Simulation summary

Compound  Space group  Method  Result
Mn-Ni compound MnNi5  Cm, No. 8  r2SCAN  DOS(EF) 0.94 per eV per atom
Mo3 O12 Rb2 Se1  P63, No. 173  r2SCAN  effective mass of electrons 8.80 m_e
Zr-Co-Ga compound ZrCoGa  P-62m, No. 189  r2SCAN  Bader volume averaged over Zr sites 13.9 Å³; Bader volume averaged over Co sites 16.3 Å³; Bader volume averaged over Ga sites 16.3 Å³
sodium calcium tungsten oxide Na3Ca2WO6  C2/m, No. 12  r2SCAN+U shifted to the HSE06 gap  refractive index in the long-wavelength limit 1.92; electronic contribution to the dielectric constant 3.70; real part of the complex refractive index at 589 nm 1.96; optical birefringence (λ → ∞) 0.088; Δn(589 nm) 0.155; direct absorption edge (α = 1 μm⁻¹) 2.05 eV
Fe1 Sb1 Te1  P21/c, No. 14  r2SCAN  unscreened plasma frequency 1.10 eV; rms band velocity at the Fermi level 2.88 ×10⁵ m/s; product of electrical resistivity ρ and carrier mean free path λ 130 ×10⁻¹⁶ Ω m²; ωp,min 0.96 eV; ωp,max 1.26 eV; product of resistivity and electron mean free path along the most favourable axis 112 ×10⁻¹⁶ Ω m²
barium lanthanum sulfide Ba5La3S8  R-3m, No. 166  r2SCAN+rVV10  Bader volume averaged over Ba sites 27.3 Å³; Bader volume averaged over La sites 23.1 Å³; Bader volume averaged over S sites 32.8 Å³
yttrium iridium silicide YIr5Si2  Immm, No. 71  r2SCAN  ΔEf -0.74 eV per atom
strontium cobalt rhodium oxide Sr3CoRhO6  C2/c, No. 15  r2SCAN+U  mean-field critical temperature 82 K; Curie–Weiss temperature 69 K
Mg-Pd-Ga compound Mg3Pd2Ga4  C2/m, No. 12  r2SCAN  real part of the dielectric function at 633 nm -9.5; imaginary part of the dielectric constant at a wavelength of 633 nm 25
Ba2 O1 Se1  Cmc21, No. 36  r2SCAN+rVV10  effective mass of electrons 0.48 m_e
barium gallium nitride Ba3Ga3N5  C2/c, No. 15  r2SCAN  rate of change of the band gap with pressure 42.2 meV/GPa; theoretical band gap volume deformation potential -3.56 eV; theoretical rate of change of the minimum vertical gap with the natural logarithm of volume -4.06 eV; bulk modulus 84.3 GPa
potassium praseodymium indium iodide K2PrInI6  R3, No. 146  r2SCAN+rVV10  Bader volume averaged over K sites 23.2 Å³; Bader volume averaged over Pr sites 21.8 Å³; Bader volume averaged over In sites 32.0 Å³; Bader volume averaged over I sites 57.2 Å³
PtAuTe4  C2/m  r2SCAN+rVV10  R(450 nm) 66 %; R(550 nm) 74 %; R(633 nm) 76 %; R(650 nm) 76 %
CsKAuH3  P63/mmc  r2SCAN  electron effective mass in the ab plane 1.6 m_e; conduction-band effective mass along c 0.33 m_e
Mg-Hf compound MgHf2  I4/mmm, No. 139  r2SCAN  shortest Hf–Hf distance 3.03 Å; shortest Mg–Mg distance 3.06 Å
thallium zirconium fluoride Tl5Zr2F13  C2/m, No. 12  r2SCAN  distance between the nearest zirconium and fluorine atoms 2.05 Å; distance between the nearest thallium and fluorine atoms 2.66 Å
La-Mg-Sn compound La4Mg3Sn  R-3m, No. 166  r2SCAN  distance between the nearest lanthanum and magnesium atoms 3.35 Å; distance between the nearest lanthanum and tin atoms 3.39 Å
LaCuZnFeO6  Pc  r2SCAN+U  number of electrons in occupied 3d states per Zn atom 9.9; occupied Zn 3d band center relative to the valence band maximum -4.76 eV; number of electrons in occupied 3d states per Fe atom 5.6; occupied Fe 3d band center relative to the valence band maximum -5.49 eV; number of electrons in occupied 2p states per O atom 4.9; occupied O 2p band center relative to the valence band maximum -2.62 eV
C1 Si6 V10  P-31m, No. 162  r2SCAN  bulk modulus 214 GPa
As1 Se1 Te1  C2/m, No. 12  r2SCAN+rVV10  rate of change of the band gap with pressure -229 meV/GPa; theoretical band gap volume deformation potential 5.10 eV; theoretical rate of change of the minimum vertical gap with the natural logarithm of volume 5.10 eV; bulk modulus 22.3 GPa
tantalum diphosphide  C2/m, No. 12  r2SCAN  second-order elastic constant C46 24.2 GPa
strontium mercury zinc fluoride SrHgZn2F8  I-4, No. 82  r2SCAN  effective mass of electrons 0.56 m_e
Cr(C3H6O)2(SCN)2  P-1, No. 2  r2SCAN+rVV10  Cr quadrupolar coupling constant CQ (absolute value) 13.0 MHz; highest NQR transition frequency for Cr 6.95 MHz; EFG tensor eigenvalue Vzz for O -15.8 ×10²¹ V/m²; asymmetry parameter of the electric field gradient at O 0.06; O quadrupolar coupling constant CQ (absolute value) 9.80 MHz; highest NQR transition frequency for O 2.94 MHz
2Ha-tantalum diselenide  -  r2SCAN+rVV10  number of electrons in occupied 5d states per Ta atom 3.9; number of electrons in occupied 4p states per Se atom 4.3; occupied Se 4p band center relative to the valence band maximum -3.04 eV
Mg2IrIn  P4/mmm  r2SCAN  400–700 nm absorption cross section per volume of a sphere in water in the small-particle limit 17 μm²/μm³; 700–1350 nm absorption cross section per volume of a sphere in water in the small-particle limit 3.8 μm²/μm³
C16H21N3  Cc, No. 9  r2SCAN+rVV10  V/N 8.7 Å³/atom
Sr-Pd-Zn compound SrPd4Zn6  P-6m2, No. 187  r2SCAN  ΔEf -0.44 eV per atom
Cl4 Cs2 I2 Os1  I4/mmm, No. 139  r2SCAN+rVV10  basal-plane hole effective mass 2.2 m_e; effective hole mass along the crystallographic c axis 2.2 m_e
InSeBr  C2/m  r2SCAN+rVV10  ΔEf -0.80 eV per atom
V-Fe-Pt compound VFe2Pt  P4/mmm, No. 123  r2SCAN  shear modulus 95.9 GPa; Young modulus 245 GPa; Poisson's coefficient ν 0.28; crystallographic density Dx 11.3 g/cm3; bulk modulus 182 GPa; universal anisotropy 1.0
LaPt3P  I4mm  r2SCAN  400–700 nm absorption cross section per volume of a sphere in water in the small-particle limit 15 μm²/μm³; 700–1350 nm absorption cross section per volume of a sphere in water in the small-particle limit 5.9 μm²/μm³
P2 Se1 Te3 Y6  C2/m, No. 12  r2SCAN+rVV10  distance between the nearest yttrium and phosphorus atoms 2.73 Å; distance between the nearest yttrium and selenium atoms 2.87 Å; distance between the nearest yttrium and tellurium atoms 3.07 Å